Simulation summary

## PuNi3-type YIr<sub>3</sub> (01-18)
r2SCAN results
surface energy: 2.11 J/m²

## Cu2CdGeTeS3 in Cm
r2SCAN results
density: 5.11 g/cm³
energy above competing phases: 41 meV/atom
cohesive energy: 3.40 eV/atom

## orthorhombic Sc<sub>6</sub>Fe<sub>2</sub>Tl in Immm, No. 71
r2SCAN results
largest atomic moment: 2.20 μB
magnetisation: 0.07 T
size of the spin polarisation at Fermi level: 6 %
lead of parallel spins over the best other order: 17 meV per magnetic atom

## trigonal Ti<sub>2</sub>SnO<sub>6</sub> in P-31m, No. 162
HSE06 results
calculated band gap: 3.50 eV

## hexagonal YInO<sub>3</sub> (11-20) in P6<sub>3</sub>cm, No. 185
r2SCAN results
ionization potential: 5.95 eV

## hexagonal ErMn<sub>6</sub>Sn<sub>6</sub> in P6/mmm, No. 191
r2SCAN results
volume: 19.2 Å³ per atom

## monoclinic Ba<sub>11</sub>Cd<sub>8</sub>Bi<sub>14</sub> in C2/m, No. 12
PBEsol results
net magnetic moment: 0.00 μB per atom

## monoclinic Sr<sub>2</sub>TaN<sub>3</sub> in C2/c, No. 15
derived from HSE06, and from the Bethe-Salpeter equation (on r2SCAN's bands, from G0W0's gap), with any spin-orbit correction results
photon energy of the first bright exciton, with its try's spin-orbit shift: 3.48 eV

## orthorhombic ScSbS<sub>3</sub> in Pnma, No. 62, temperature: 900, bands: hse06, carriers: holes, doping: 19
perturbation theory (r2SCAN) results
electronic permittivity, as AMSET was given it: 8.1

## orthorhombic La<sub>3</sub>SiN in Pnma, No. 62
PBEsol results
volume: 24.1 Å³ per atom

## Cu2Ni3Se8 in C2/m
r2SCAN results
net magnetic moment: 0.00 μB per atom

## TaNi5Cu2 in I4/mmm
r2SCAN results
formation energy: -0.15 eV per atom

## monoclinic Pd<sub>4</sub>Au<sub>3</sub> (001) in C2/m, No. 12
r2SCAN results
work function: 5.20 eV

## orthorhombic La<sub>4</sub>N<sub>3</sub>H in Cmmm, No. 65
r2SCAN results
bulk modulus: 101 GPa

## α-BiB<sub>3</sub>O<sub>6</sub> in C2, No. 5
strained cells' levels (r2SCAN, without spin-orbit coupling) results
electrons' deformation potential: 3.5 eV

## triclinic BaAlSi<sub>5</sub>O<sub>2</sub>N<sub>7</sub> in P1, No. 1
HSE06, of the electrons alone, at long wavelengths results
birefringence: 0.040
refractive index: 1.913

## monoclinic Sr<sub>3</sub>Ga<sub>3</sub>Al in C2/m, No. 12
r2SCAN results
London penetration depth without defects in r2SCAN, with any correction for spin-orbit coupling: 116 nm
coherence length without defects in r2SCAN, with any correction for spin-orbit coupling: 605 nm
product of λ and the phonons' mean square energy in r2SCAN, with any correction for spin-orbit coupling: 87 meV²
logarithmic mean energy of the phonons that couple in r2SCAN, with any correction for spin-orbit coupling: 10.7 meV

## Bi4Nb2O11 in P-1
r2SCAN results
volume: 14.6 Å³ per atom

## double perovskite La<sub>2</sub>FeCrO<sub>6</sub> in P2<sub>1</sub>/c, No. 14
HSE06, on the structure from r2SCAN+U results
electronic permittivity: 5.13

## orthorhombic Ru<sub>3</sub>IrO<sub>8</sub> in Immm, No. 71
r2SCAN+DMFT at 600 K results
remark: with mostly assumed scattering
paramagnet's electronic thermal conductivity at 600 K by DMFT: 19.6 W/(m K)

## tetragonal MgBeTe<sub>2</sub> in I-42d, No. 122
HSE06 results
lattice thermal conductivity along a at 300 K by the Boltzmann equation in HSE06: 16.97 W/(m K)
lattice thermal conductivity along b at 300 K by the Boltzmann equation in HSE06: 16.97 W/(m K)
lattice thermal conductivity along c at 300 K by the Boltzmann equation in HSE06: 14.78 W/(m K)
free path beyond which half of the heat is carried at 300 K by the Boltzmann equation in HSE06: 100.8 nm
mean lattice thermal conductivity with one isotope of each element at 300 K by the Boltzmann equation in HSE06: 18.60 W/(m K)
share of the heat-carrying phonons' scattering that is by four-phonon collisions at 300 K by the Boltzmann equation in HSE06: 13.8 %

## hexagonal Zn<sub>7</sub>Al in P-6m2, No. 187
r2SCAN+rVV10 results
bulk modulus: 85 GPa

## rhombohedral SmZnPO in R-3m, No. 166
r2SCAN results
shear modulus: 60 GPa
Young's modulus: 151 GPa

## 4H-BaSrMn<sub>2</sub>O<sub>6</sub> (11-20)
r2SCAN+U results
surface energy: 1.24 J/m²